Calculated properties

a shorted capacitor of tetragonal (P4mm) PbZr0.5Ti0.5O3 (001) between Rh-ended RhAl(001) electrodes, 16 cation planes thick, ending in (Zr,Ti)O2 below and PbO above, ordered alloy, CsCl-type RhAl strained to fit the film, abrupt single-domain model, polarized away from the top interface / r²SCAN+rVV10 (remark: not checked against measurements; the electrode is strained by up to 5.2%; a band edge is near the Fermi level in r2SCAN+rVV10, so carriers may spill into the film) / out-of-plane polarization ratio P_mid-film/P_bulk 85 %
Pca2_1 Hf0.5Zr0.5O2(111) ferroelectric capacitor with Ir(111) electrodes under short-circuit boundary conditions, 6 cation planes thick, ordered alloy, fcc Ir strained to fit the film, abrupt single-domain model, polarization counted from cubic fluorite, with 1/2 H added for each outermost cation at its top interface, polarized away from the top interface / r²SCAN+rVV10 (remark: not checked against measurements) / out-of-plane polarization ratio P_mid-film/P_bulk 103 %
shorted metal-ferroelectric-metal structure of Pca2_1 Hf0.5Zr0.5O2(001) with O-terminated RuO2(100) as top and bottom electrodes, 10 cation planes thick, ordered alloy, rutile RuO2 strained to fit the film, abrupt single-domain model, polarization counted from cubic fluorite / r²SCAN+rVV10 (remark: not checked against measurements) / out-of-plane polarization ratio P_mid-film/P_bulk 76 %
short-circuited Ru(0001)/Hf0.5Zr0.5O2(111)/Ru(0001) capacitor with a polar Pca2_1 film, 6 cation planes thick, ordered alloy, hcp Ru strained to fit the film, abrupt single-domain model, polarization counted from cubic fluorite, with In in place of all the outermost cations and 1/2 O removed for each outermost cation at its top interface, polarized away from the top interface / r²SCAN+rVV10 (remark: not checked against measurements) / out-of-plane polarization ratio P_mid-film/P_bulk 76 %
a shorted capacitor of wurtzite Al0.86B0.14N (0001) between Nb-ended NbN(111) electrodes, 8 cation planes thick, ordered alloy with zigzag chains of the rarer cation, rock-salt NbN strained to fit the film, single domain / r²SCAN+rVV10 (remark: not checked against measurements; an electrode reconstructed; an interface reacted) / out-of-plane polarization ratio P_mid-film/P_bulk 101 %
short-circuited Pt/BaTiO3/Pt heterostructure (tetragonal P4mm film, all layers (001)-oriented), 17 cation planes (BaO termination), fcc Pt in-plane strained to match the film, abrupt single-domain, top-side terminal cations entirely replaced by La, P down with the top interface on its tail side / r²SCAN+rVV10 (remark: not checked against measurements) / out-of-plane polarization ratio P_mid-film/P_bulk 105 %
a shorted capacitor of wurtzite GaN (0001) between MoO2-ended SrMoO3(001) electrodes, 8 cation planes thick, cubic perovskite SrMoO3 strained to fit the film, abrupt single-domain model / r²SCAN+rVV10 (remark: not checked against measurements; a band edge is near the Fermi level in r2SCAN+rVV10, so carriers may spill into the film) / out-of-plane polarization ratio P_mid-film/P_bulk 98 %
a shorted capacitor of polar (Pca21) HfO2 (001) between Ti-ended TiN(111) electrodes, 8 cation planes thick, rock-salt TiN strained to fit the film, abrupt single-domain model, polarization counted from cubic fluorite, with 1 O added for each outermost cation at its top interface, polarized away from the top interface / r²SCAN+rVV10 (remark: not checked against measurements) / out-of-plane polarization ratio P_mid-film/P_bulk 95 %
a shorted capacitor of tetragonal (P4mm) PbZr0.5Ti0.5O3 (001) between Ir(001) electrodes, 17 cation planes thick, ending in PbO, ordered alloy, fcc Ir strained to fit the film, abrupt single-domain model / r²SCAN+rVV10 (remark: not checked against measurements) / out-of-plane polarization ratio P_mid-film/P_bulk 102 %
a shorted capacitor of polar (Pca21) Hf0.5Zr0.5O2 (001) between Ti-ended TiN(111) electrodes, 8 cation planes thick, ordered alloy, rock-salt TiN strained to fit the film, abrupt single-domain model, polarization counted from cubic fluorite, with 1/2 O added and 1/2 H added for each outermost cation at its top interface, polarized away from the top interface / r²SCAN+rVV10 (remark: not checked against measurements; the film became distorted at an interface) / out-of-plane polarization ratio P_mid-film/P_bulk 95 %
a shorted capacitor of wurtzite Ga0.67Sc0.33N (0001) between Ag(111) electrodes, 8 cation planes thick, ordered alloy with zigzag chains of the rarer cation, fcc Ag strained to fit the film, abrupt single-domain model / r²SCAN+rVV10 (remark: not checked against measurements) / out-of-plane polarization ratio P_mid-film/P_bulk 97 %
a shorted capacitor of polar (Pca21) Hf0.5Zr0.5O2 (001) between Si-ended CoSi2(001) electrodes, 8 cation planes thick, ordered alloy, fluorite-type CoSi2 strained to fit the film, abrupt single-domain model, polarization counted from cubic fluorite, with 1/2 O removed and 1/2 N added for each outermost cation at its top interface, polarized toward the top interface / r²SCAN+rVV10 (remark: not checked against measurements; the electrode is strained by up to 5.1%) / out-of-plane polarization ratio P_mid-film/P_bulk 107 %